Compound	Theory	Remark	Migration barrier of the pair of substitutional Pt and a vacancy on Ru sites (along [1-210]) [eV]	Migration barrier of the pair of substitutional Pt and a vacancy on Ru sites (along [10-1-1]) [eV]
platinum diffusion along the (10-12)[1-210] symmetric tilt grain boundary in hexagonal close-packed ruthenium	r²SCAN	this method missed its lab check	2.62	2.91